crystal & symmetry & system & functional & remark & result \\
\hline
CrP2Se6 & R3 & +1.5% biaxial strain in the (0001) plane & GAM & - & magnetic moment 0.22 μB per atom \\
Zr$_3$PtS$_8$ & P$\bar{3}$m1 & - & r2SCAN+D3(BJ) & doubtful & volume 21.6 Å³ per atom \\